Co(0001) with an adatom, reaction Co(CH3COO)2* → Co(CH3COO)2(g) at the added Co atom (originally bonded to 3 Co), 1.31 nm² cell | rev-vdW-DF2//r2SCAN+rVV10 (remark: not checked against measurements; another spin state is close in energy) | E$_{des}$ of the etch product 3.29 eV
oxygen vacancy (V_O) in amorphous indium gallium zinc oxide with In:Ga:Zn = 3:1:1, mean over 3 sites with 2 In + 1 Ga + 1 Zn around the O site, Fermi level at the conduction band minimum, against ½O2 | HSE06 hybrid DFT (remark: a learned potential made the glass; not checked against measurements) | E$_{f}$ (q = +2) 2.18 eV
wurtzite Al$_{0.67}$Sc$_{0.33}$N:Ge with 18.8% cation-site substitution and 6.25% of cation sites vacant for charge compensation, zero pressure, one Al$_{20}$Sc$_{16}$Ge$_{9}$N$_{48}$ SQS | r2SCAN+rVV10 | open-circuit longitudinal sound velocity along the c axis 7.91 km s⁻¹
manganese–iron neutral-atom pair in isolation, lowest-energy electronic solution found, vs. two non-interacting atoms | scalar-relativistic LDA (remark: not checked against measurements) | interatomic potential energy U(r) at r = 0.5 Å 1081.7 eV | interatomic potential energy U(r) at r = 0.6 Å 542.8 eV | interatomic potential energy U(r) at r = 0.7 Å 289.5 eV | interatomic potential energy U(r) at r = 0.8 Å 162.0 eV | interatomic potential energy U(r) at r = 0.9 Å 91.45 eV | interatomic potential energy U(r) at r = 1 Å 50.26 eV
a-HfO$_{2}$ (6.7 OH/nm²), reaction HfCl4 → HfCl3* + Cl* at a full inhibitor layer of trimethoxy(phenyl)silane (bound by SiPh(OMe)3 + H* → SiC8H11O2* + CH4O; 2.5 per nm²), 1.19 nm² of surface per supercell | ωB97M-V//r2SCAN+rVV10 (remark: not checked against measurements; an unconfirmed saddle; one patch of a glass that a learned potential made) | E$_{TS}$ − E(separated reactants) 0.72 eV | ΔE‡ (from the adsorbed state) 1.88 eV | change in transition-state energy due to the inhibitor (inhibited − uninhibited, most favorable site on each) 3.26 eV
nickel tantalum sulfide (Ni$_{2}$Ta$_{9}$S$_{6}$) (space group P$\bar{6}$2m, No. 189), at the r2SCAN equilibrium geometry | DFT (PBEsol) | ρ₀λ product along a (constant mean free path approximation) 145 ×10⁻¹⁶ Ω m² | ρ₀λ product along c (constant mean free path approximation) 22.1 ×10⁻¹⁶ Ω m² | ratio λ/⟨σ⟩ of mean free path to direction-averaged conductivity (constant λ) 50.8 ×10⁻¹⁶ Ω m²
gas-phase reaction YCp3 + H2O → YCp2(OH) + CpH | PBE0-D3(BJ) (remark: not checked against measurements) | molar enthalpy of reaction, Δ_rH_m, at 298 K 25.2 kJ/mol | entropy of reaction at 298 K and 1 bar 72 J/(mol K)
diamond cubic silicon (space group Fd$\bar{3}$m, No. 227), Pt-H pair (Pt$_{\mathrm{Si}}$–H$_{\mathrm{i}}$), charge 0, Cs symmetry, local vibrational mode: the 3rd highest of 3, a bend or wag of H across its bond to Pt | RPBE at r2SCAN's lattice | harmonic vibrational frequency (64-site supercell, single k-point) 548 1/cm
quartz (silicon dioxide) (space group P3$_{2}$21, No. 154), C-C pair (C$_{\mathrm{O}}$–C$_{\mathrm{O}}$), charge +1, spin 1/2, about C1 symmetry, nucleus: Si with 3 O at 1.60 to 1.61 Å and 1 C at 1.87 Å, 1.87 Å from the atom with the most spin | HSE06 hybrid DFT (remark: this charge is never the stable one) | spin density integrated over the atom's Voronoi cell 0.029 electrons | s-orbital spin population in the atom's PAW sphere 0.004 electrons | net p-electron spin within the atom's projector augmented-wave sphere 0.009 electrons | d-orbital spin population in the atom's PAW sphere 0.006 electrons
amorphous InGaZnO4, In atom (neighbours O at 2.04, 2.18, 2.18 and 2.22 Å; nearest metal Zn at 2.83 Å; 2.55 Å from the defect) at an O vacancy holding one H (charge 0; as H on metal; the missing O was bonded to 1 In and 3 Zn; nearest metals Zn at 1.7 Å, Zn at 1.9 Å, Zn at 2.6 Å, In at 2.7 Å and Ga at 3.2 Å) | r2SCAN meta-GGA (remark: a learned potential made the glass; this form is never the stable one in HSE06) | s-orbital spin population in the atom's PAW sphere 0.044 electrons | α minus β p-electron population in the atom's PAW sphere 0.049 electrons | d-projected spin population within the atomic PAW sphere 0.019 electrons
Si(001)-(2×1):H with one Sb atom immediately below the reaction site, which is itself not part of the H coverage, reaction Cl* + H* → HCl(g) (recombinative desorption) at neighbouring atoms of two dimers in one row (Si-Cl and Si-H), slab model with a 2.36 nm² lateral cell | rev-vdW-DF2//r2SCAN+rVV10 (remark: not checked against measurements; its electronic state is in doubt) | reaction energy to the separated products 1.96 eV | desorption energy of the gaseous product 0.13 eV
InAs (F-43m) with S on 6.25% of the As sites (1.1×10²¹ cm⁻³), periodic array of neutral dopants, at the undoped r2SCAN+rVV10 lattice, no spin-orbit coupling | HSE06 on r2SCAN geometries (remark: not checked against measurements; the sampled k-points may miss some valleys) | Fermi level relative to the conduction band minimum of the undoped host at the same electron concentration with a jellium background 1.519 eV
the gas-phase ligand exchange Hf(N(CH3)2)4 + AlH3 → HfH(N(CH3)2)3 + AlH2(N(CH3)2) | r2SCAN-D4//ωB97X-D3(BJ) (remark: not checked against measurements) | H(products) − H(reactants) at 298 K -7.6 kJ/mol
HBr adsorbed on the Mo (321) facet | optB88-vdW//rev-vdW-DF2 (remark: the same calculation in rev-vdW-DF2 missed its lab check) | adsorption energy E$_{ads}$ (negative = bound) -0.60 eV
clean Ru(0001) surface, C atom (bonded to 2 H, C and Al) of intact adsorbed AlEt3, 0.99 nm⁻² coverage | r2SCAN ΔSCF on r2SCAN+rVV10 geometries (remark: not checked against measurements; partly dissociated, with a bond stretched by over 18%) | core-level C 1s binding-energy shift (relative to C bonded to 2 H, C and Al in gaseous AlEt3, after adding the adsorbate-free surface's work function) -0.88 eV | initial-state part of the C 1s shift (relative to C bonded to 2 H, C and Al in gaseous AlEt3, after adding the adsorbate-free surface's work function) 1.07 eV | final-state (screening) part of the C 1s shift (relative to C bonded to 2 H, C and Al in gaseous AlEt3, after adding the adsorbate-free surface's work function) -1.95 eV
gaseous Pd(PMe3), name: (trimethylphosphine)palladium | PBE0-D3(BJ)//ωB97X-D3(BJ) (remark: not checked against measurements) | vertical ionisation energy (VIE) 6.76 eV | first adiabatic ionization energy 6.57 eV
NF$_{3}$ on pristine rutile-type TiO$_{2}$(110), molecular adsorbate, areal density 0.87 nm⁻² | rev-vdW-DF2//r2SCAN+rVV10 (remark: not checked against measurements; depends on the slab's thickness) | adsorption energy (negative if bound) -0.33 eV
rutile TiO2 with 2 Ga for Ti and 1 O vacancy in 24 formula units, lowest arrangement found, stress-free, space group Amm2, the ideal rutile cell's axes a ≤ b | r2SCAN+rVV10 (remark: not checked against measurements; undoped rutile TiO2 comes out much too soft; includes local shifts around the defects) | mean Ti polar displacement ⟨u$_{a}$⟩ 0.014 Å | average polar shift of Ti in the b direction 0.014 Å | average polar shift of Ti in the c direction 0.000 Å | P$_{ionic}$ from formal oxidation states 0.8 μC/cm²
gas-phase dissociation AlMeBr2⁺ → AlMeBr⁺ + Br | ωB97M-V//ωB97X-D3(BJ) (remark: not checked against measurements) | 0 K dissociation energy 1.10 eV
gas-phase dissociative ionization e⁻ + Mo(NtBu)Me2 → MoMe2⁺ + NtBu + 2 e⁻ | PBE0-D3(BJ)//ωB97X-D3(BJ) (remark: not checked against measurements) | thermodynamic threshold (T = 0 K) 11.72 eV
monoclinic ZrO2 (space group P21/c), interstitial O next to interstitial O, charge +1, spin 1/2, about C1 symmetry, nucleus: O with 3 Zr at 2.06 to 2.14 Å and 1 O at 2.28 Å, 2.28 Å from the atom with the most spin | HSE06 hybrid DFT | net p-electron spin within the atom's projector augmented-wave sphere 0.093 electrons
GaN(10-10), with one OH on each top Ga and one H on each top N, etch step *Ga + *NH2 + HF(g) → *Ga-F + NH3(g) (HF turning NH2 into NH3; once the site has reacted with 1 HF), 0.99 nm² cell | r2SCAN+rVV10 (remark: the saddle covers only a later part of the step) | zero-point energy term ΔZPE in the reaction barrier from the adsorbed state -0.02 eV | ZPE correction to the transition-state energy relative to the separated reactants 0.04 eV
α-aluminium oxide, N-vacancy pair (N$_{\mathrm{O}}$–V$_{\mathrm{Al}}$), charge -1, spin 1/2, about C1 symmetry, nucleus: Al with 5 O at 1.76 to 2.10 Å and 1 N at 2.01 Å, 2.01 Å from the atom with the most spin | r2SCAN on HSE06 geometries (remark: the isotropic part lacks core polarization) | ²⁷Al isotropic hyperfine coupling constant -22.3 MHz | axial hyperfine coupling constant b of ²⁷Al with A∥ = a + 2b 0.66 MHz
gas-phase dissociative electron attachment e⁻ + SiCl3(NMe2) → SiCl3⁻ + NMe2 | CCSD(T)//ωB97X-D3(BJ) (remark: not checked against measurements) | thermodynamic threshold (T = 0 K) 1.34 eV